Simulation summary

When a thin (11$\bar{2}$0)-oriented layer of WMoGe$_2$ (thickness of about 10 Å, with substitution of the outermost Ge by As) is calculated with LDA, the density of states within about 0.2 eV of the Fermi level is 0.692 states/eV per atom.
When PdCu$_3$ (I4/mmm) is calculated with HSE06, the density of states within about 0.2 eV of the Fermi level is 0.223 states/eV per atom and the mean Fermi velocity is 11.43 10⁵ m/s.